Simulation summary

GGA-PBE predicts that SnSi2O6 (space group C2/c) has an a of 9.851 Å, a unit-cell parameter b of 9.020 Å, a lattice parameter c of 5.431 Å, a crystal density of 3.956 g/cm^3, an avg. NN distance r_NN of 1.683 Å and a lattice parameter β (conventional cell) of 109.5 deg.

PBE+D3(BJ) gives Bi substituting for W (next to 6 Se) in W2Mo2S3Se5 (space group P3m1) (1 in 6) an a of 3.278 Å, a lattice parameter c of 24.99 Å, an average distance from the dopant site to its 6 nearest neighbors of 2.791 Å and a volumetric strain based on volume per atom of 3.116 %.

PBE+D3(BJ) gives HfSeTe (space group P3m1) an a of 3.792 Å and a lattice parameter c of 6.362 Å.

DFT-LDA gives O_N in HfTaN2 (space group P-6m2) (1 out of 18) an a of 2.996 Å, a lattice parameter c of 5.499 Å, an average distance from the dopant site to its 6 nearest neighbors of 2.243 Å and a volumetric strain based on volume per atom of 0.133 %.

DFT-LDA gives Ti_Zr (11-fold site) in ω-zirconium (5.56% Ti substitution) an a of 4.902 Å, a lattice parameter c of 3.069 Å, an average distance from the dopant site to its 11 nearest neighbors of 3.046 Å and a volumetric strain based on volume per atom of -1.280 %.

DFT-LDA gives Al3PAs2 (space group Imm2) an a of 3.937 Å, a unit-cell parameter b of 11.81 Å and a lattice parameter c of 5.568 Å.

GGA-PBE gives Zn_Al in zinc-blende aluminum phosphide (space group F-43m) (1 out of 27) an a of 5.506 Å, an average distance from the dopant site to its 4 nearest neighbors of 2.388 Å and a volumetric strain based on volume per atom of -0.040 %.

r²SCAN predicts that YTh3P8 (space group Pm) has an a of 7.057 Å, a unit-cell parameter b of 3.815 Å and a lattice parameter c of 9.522 Å.

r²SCAN+D3(BJ) gives I_Se in gray selenium (1 out of 27) an a of 4.284 Å, a lattice parameter c of 5.138 Å, an average distance from the dopant site to its 2 nearest neighbors of 2.987 Å and a volumetric strain based on volume per atom of 0.997 %.

r²SCAN predicts that cinnabar-type mercury selenide (space group P3_121) has an a of 4.414 Å, a lattice parameter c of 9.902 Å, a crystal density of 8.336 g/cm^3, an avg. NN distance r_NN of 2.516 Å and a shortest interatomic contact of 2.516 Å. When HgSe (cubic, F-43m) is measured, the density is 8.26 g/cm³.

r²SCAN gives vanadium on the Mo site in ordered W0.5Mo0.5O3 (space group P4/nmm) (1 out of 4) an a of 5.275 Å, a lattice parameter c of 8.041 Å, an average distance from the dopant site to its 5 nearest neighbors of 1.833 Å and a volumetric strain based on volume per atom of -0.721 %.

GGA-PBEsol gives a freestanding sheet of SbRhS4 an a of 3.584 Å, a unit-cell parameter b of 12.32 Å and a thickness between the outermost atoms of 2.962 Å.

GGA-PBEsol predicts that Hf_Zr in rutile-type zirconia (space group P4_2/mnm) (1 out of 8) has an a of 4.848 Å, a lattice parameter c of 3.237 Å, an average distance from the dopant site to its 6 nearest neighbors of 2.086 Å and a volumetric strain based on volume per atom of -0.243 %.

PBE+D3(BJ) gives ordered HfAsBr0.5I0.5 (space group Pmm2) an a of 3.811 Å, a unit-cell parameter b of 5.282 Å, a lattice parameter c of 8.036 Å, a crystal density of 7.326 g/cm^3, an avg. NN distance r_NN of 2.705 Å and a mean interlayer distance of 8.036 Å.

PBE+D3(BJ) gives tin monoxide (space group Pmn2_1) an a of 3.351 Å, a unit-cell parameter b of 5.723 Å, a crystal density of 6.033 g/cm^3, an avg. NN distance r_NN of 2.153 Å and a mean interlayer distance of 5.723 Å. Experimentally, SnO (tetragonal, P4/nmm) has a density of 6.446 g/cm³ (273 K).

r²SCAN gives S_P (site 3 of 6) in Ga5BP6 (space group P3m1) (1 out of 18) an a of 3.748 Å, a lattice parameter c of 18.62 Å, an average distance from the dopant site to its 4 nearest neighbors of 2.413 Å and a volumetric strain based on volume per atom of 0.330 %.

GGA-PBE predicts that FeCoNi2 (space group Pmm2) has an a of 2.494 Å, a unit-cell parameter b of 3.518 Å, a lattice parameter c of 5.062 Å, a crystal density of 8.679 g/cm^3, an avg. NN distance r_NN of 2.480 Å and a shortest interatomic contact of 2.472 Å.

GGA-PBE predicts that 2H-copper gallium oxide (space group P6_3/mmc) has an a of 3.022 Å and a lattice parameter c of 11.57 Å.

GGA-PBE predicts that tetragonal hafnium oxide (remark: doubtful) has an a of 3.589 Å and an avg. NN distance r_NN of 2.064 Å.

GGA-PBE predicts that In3Ga4As3Sb4 (space group Cm) has an a of 7.599 Å, a unit-cell parameter b of 4.387 Å and a lattice parameter c of 25.24 Å.

GGA-PBE predicts that Au_Ta in tantalum (space group Im-3m) (1 out of 32) has an a of 3.317 Å, an average distance from the dopant site to its 8 nearest neighbors of 2.902 Å and a volumetric strain based on volume per atom of -0.251 %.

GGA-PBE gives BiSi2NbO8 (space group I-4m2) an a of 6.882 Å, a lattice parameter c of 6.013 Å, a crystal density of 5.668 g/cm^3, an avg. NN distance r_NN of 1.749 Å and a shortest interatomic contact of 1.640 Å.

GGA-PBEsol gives As_Se in GeSb2Se2Te2 (space group R-3m) (1 out of 8) an a of 4.124 Å, a lattice parameter c of 37.69 Å, an average distance from the dopant site to its 6 nearest neighbors of 2.880 Å and a volumetric strain based on volume per atom of -0.086 %.

GGA-PBE predicts that Sn_Sb in ordered In0.5Ga0.5P0.5Sb0.5 (space group Pmm2) (1 out of 8) has an a of 4.176 Å, a unit-cell parameter b of 4.327 Å, a lattice parameter c of 6.213 Å, an average distance from the dopant site to its 4 nearest neighbors of 2.713 Å and a volumetric strain based on volume per atom of -0.129 %.